{"compound": "rutile SnO2", "system": "under biaxial strain of +2% in the (001) plane", "method": "GGA-PBEsol", "lattice parameter a [Å]": 4.857, "cell length c [Å]": 3.164, "ρ [g/cm³]": 6.705, "average nearest-neighbor distance ⟨dNN⟩ [Å]": 2.066, "min. O–1NN distance [Å]": 2.066, "distance from O to its farthest first-shell neighbor [Å]": 2.105, "measured": "unstrained SnO2 (cassiterite, P42/mnm): density = 6.95 g/cm³ (single crystal); unstrained SnO2 (tetragonal, P42/mnm): a = 4.737, c = 3.186 Å"}
{"compound": "HfO2", "system": "sheet, +1.2% biaxial strain in its plane", "method": "HSEsol", "valence band maximum below the vacuum level [eV]": 9.0}
{"compound": "Ta2ReRu", "space_group": "Fm-3m", "method": "vdW-DF-C09", "wavenumber of the lowest-lying optical phonon at the Brillouin zone centre (negative if imaginary) [cm-1]": 159.2}
{"compound": "rutile TiO2", "system": "under biaxial strain of -1.5% in the (001) plane", "method": "GGA-PBE", "εzz (z normal to the (001) plane) [%]": 1.011}
{"compound": "monoclinic ordered Hf0.5Zr0.5N", "space_group": "C2/m, No. 12", "system": "under biaxial strain of +2.4% in the (010) plane", "method": "DFT-LDA", "electronic density of states near the Fermi level (within about 0.2 eV) [states/eV per atom]": 0.313}
{"compound": "HgIn", "space_group": "R-3m", "system": "+1.2% biaxial strain in the (0001) plane", "method": "r²SCAN", "remark": "doubtful: the k-mesh, or the interpolation on it, may be too coarse; without LO-TO splitting", "highest phonon wavenumber at q = 0 (without LO–TO splitting) [cm-1]": 120}
{"compound": "NiAs-type MoN", "system": "-2.25% (11-20) biaxial strain, out-of-plane dimension fixed", "method": "DFT-LDA", "calculated Eg [eV]": 0.0, "measured": "unstrained MoN (hexagonal, ordered, P63mc): band gap = 0 eV (a metal, no gap)"}
{"compound": "orthorhombic PdNiSi2", "space_group": "Pmc21, No. 26", "system": "under biaxial strain of -2% in the (100) plane", "method": "GGA-PBE", "lattice parameter a [Å]": 3.484, "unit-cell edge length b [Å]": 5.812, "cell length c [Å]": 5.302, "ρ [g/cm³]": 6.845, "average nearest-neighbor distance ⟨dNN⟩ [Å]": 2.335, "min. Pd–1NN distance [Å]": 2.400}
{"compound": "BaSrRu2O6", "space_group": "Amm2", "system": "+1.5% uniaxial strain along [100], other dimensions held", "method": "GGA-PBE", "electronic density of states near the Fermi level (within about 0.2 eV) [states/eV per atom]": 0.640, "spin polarization near the Fermi level [%]": -7.30, "max. atomic spin moment ms [μB]": 0.266, "strain energy per atom [meV per atom]": 2.848, "axial stress under uniaxial loading (tensile positive) [GPa]": 4.577}
{"compound": "cubic CaHoPd2", "space_group": "Fm-3m, No. 225", "system": "under biaxial strain of +3% in the (001) plane", "method": "GGA-PBEsol", "remark": "not the ground state; doubtful", "total DOS at the Fermi energy [states/eV per atom]": 2.274}
{"compound": "cubic In3BP4", "space_group": "P-43m, No. 215", "method": "GGA-PBE", "compression modulus [GPa]": 74}
{"compound": "rhombohedral Li8GeO6", "space_group": "R-3, No. 148", "system": "under biaxial strain of +1.6% in the (0001) plane", "method": "GGA-PBEsol", "remark": "doubtful", "hole conductivity effective mass (directional harmonic mean) [mₑ]": 1.367}